First-principles data

[DFT (r2SCAN)] MoAg [P2_1/m] (remark: doubtful): ⟨v_F⟩ = 4.942 10⁵ m/s
[DFT (PBEsol)] ordered Al0.5Ga0.5 [P4/mmm], at 4 gigapascals: ⟨v_F⟩ = 14.79 10⁵ m/s
[vdW-DF-C09] beta′-NbRu, at 20 gigapascals: ⟨v_F⟩ = 5.033 10⁵ m/s
[DFT (PBE)] CoCuC2 [Amm2]: ⟨v_F⟩ = 2.288 10⁵ m/s, largest single-site spin moment (m_max) = 0.873 μB